First-principles data

CH3CH2CH2C(ads) → CH3CH2CHC(ads) + H(ads) on the Rh(100) surface | non-spin-polarized r2SCAN+rVV10//rev-vdW-DF2 (remark: the same calculation in rev-vdW-DF2 missed its lab check; these minima needn't be the lowest) | forward reaction barrier relative to the local minimum directly before the TS 0.518 eV | intrinsic reverse barrier from the local minimum adjoining the transition state on the product side 0.632 eV
AlH(CH3)(a) → AlH(a) + CH3(a) at the RuAl(110) surface | non-spin-polarized r2SCAN+rVV10//rev-vdW-DF2 (remark: the same calculation in rev-vdW-DF2 missed its lab check; these minima needn't be the lowest) | forward reaction barrier relative to the local minimum directly before the TS 1.558 eV | intrinsic reverse barrier from the local minimum adjoining the transition state on the product side 0.959 eV
CHCHCHCHCH(a) → CHCHCH(a) + C2H2(a) at the CoSi2(110) surface | non-spin-polarized r2SCAN+rVV10//rev-vdW-DF2 (remark: the same calculation in rev-vdW-DF2 missed its lab check; these minima needn't be the lowest) | forward reaction barrier relative to the local minimum directly before the TS 0.605 eV | intrinsic reverse barrier from the local minimum adjoining the transition state on the product side 1.096 eV
reaction AlH2(Cp)* → AlH(Cp)* + H* on Ni2Al3(10-11) | non-spin-polarized r2SCAN+rVV10//rev-vdW-DF2 (remark: the same calculation in rev-vdW-DF2 missed its lab check; these minima needn't be the lowest) | forward reaction barrier relative to the local minimum directly before the TS 0.125 eV | intrinsic reverse barrier from the local minimum adjoining the transition state on the product side 0.039 eV